Calculated properties

We ran DFT (r2SCAN) on FeMnNiSn (F-43m) and found that its Mn 3d electron count per atom (filled states) is 5.7, its centroid of the occupied Mn 3d PDOS (E_F = 0) is -2.60 eV, its Fe 3d electron count per atom (filled states) is 7.0, its centroid of the occupied Fe 3d PDOS (E_F = 0) is -1.76 eV, its Ni 3d electron count per atom (filled states) is 8.9 and its centroid of the occupied Ni 3d PDOS (E_F = 0) is -2.12 eV.

We ran DFT (r2SCAN) on FeLa6Ni2 (P2_1/c) and found that its bare plasma frequency ω_pl is 1.81 eV, its root-mean-square Fermi velocity is 1.88 ×10⁵ m/s, its resistivity–mean free path product (ρλ) is 30.5 ×10⁻¹⁶ Ω m², its ħω_p,min is 1.67 eV, its highest plasma frequency ω_p in any direction is 1.97 eV and its ρ × λ (best axis) is 25.4 ×10⁻¹⁶ Ω m².

When C2SSnTi4 (P-6m2) is calculated with DFT (r2SCAN), the elastic stiffness constant C11 is 295 GPa, the elastic stiffness constant C12 is 85.8 GPa, the elastic stiffness constant C13 is 91.9 GPa, the elastic stiffness constant C33 is 314 GPa and the elastic stiffness constant C44 is 122 GPa.

We ran r2SCAN+rVV10 on C13H12Cl3N3Zn (P-1) and found that its formation energy is -0.27 eV atom⁻¹.

When BaGaAl3 (I4mm) is calculated with DFT (r2SCAN) (remark: metallic, and in good metals electrons carry most of the heat), the bulk/shear modulus ratio is 1.36, the longitudinal wave velocity is 5.14 km/s, the transverse sound velocity is 3.13 km/s, the mean acoustic wave velocity is 3.46 km/s, the T_Debye is 362 K and the κ_ph,min is 0.78 W m⁻¹ K⁻¹.

When Sr2YCu2NiO7 (Ima2) is calculated with r2SCAN+U, the elastic stiffness constant C44 is 65.7 GPa, the elastic stiffness constant C55 is 48.3 GPa and the elastic stiffness constant C66 is 51.0 GPa.

We ran DFT (r2SCAN) on LaPdZn3 (P6_3/mmc) and found that its imaginary part of the interband dielectric function at 3 eV is 7.3 and its imaginary part of the interband dielectric function at 5 eV is 6.9.

We ran DFT (r2SCAN) on As2BaBe2O8 (P-3m1) and found that its average net Bader charge per Ba atom is 1.72 e, its average net Bader charge per Be atom is 1.77 e, its average net Bader charge per As atom is 2.91 e and its average net Bader charge per O atom is -1.39 e.